## MnBi₂Te₄ (manganese bismuth telluride), ultrathin sheet, +6% biaxial strain in its plane
WC results
maximum atom-resolved spin moment: 4.345 Bohr magnetons

## LiYV3O8 (P3m1)
r²SCAN results
maximum atom-resolved spin moment: 1.010 Bohr magnetons

## B2 CuTi
HSE06 results
maximum atom-resolved spin moment: 0.823 Bohr magnetons

## Mn8PdSi2Sb4 (I-42m)
GGA-PBE results
maximum atom-resolved spin moment: 2.520 Bohr magnetons

## CsGd2CuS4 (Cmcm)
PBE+U results
maximum atom-resolved spin moment: 6.860 Bohr magnetons

## monoclinic Ca₆MnFe₃O₁₂ (calcium manganese iron oxide) (#5)
PBE+U results
maximum atom-resolved spin moment: 4.230 Bohr magnetons

## trigonal AgMnFeF₆ (silver manganese iron fluoride) (#150)
PBE+U results
maximum atom-resolved spin moment: 4.660 Bohr magnetons

## tetragonal SrCa₃Mn₂O₈ (strontium calcium manganese oxide) (#99)
PBE+U results
maximum atom-resolved spin moment: 2.960 Bohr magnetons

## K2Co2Zn4O7 (Pnnm)
PBE+U results
maximum atom-resolved spin moment: 2.630 Bohr magnetons

## NiPt2P2O10 (P21/c)
r²SCAN results
maximum atom-resolved spin moment: 1.680 Bohr magnetons

## BaFe2B2O6 (I4/mcm)
r²SCAN results
maximum atom-resolved spin moment: 3.660 Bohr magnetons

## MnCr2O4 (I41md)
LDA results
maximum atom-resolved spin moment: 3.550 Bohr magnetons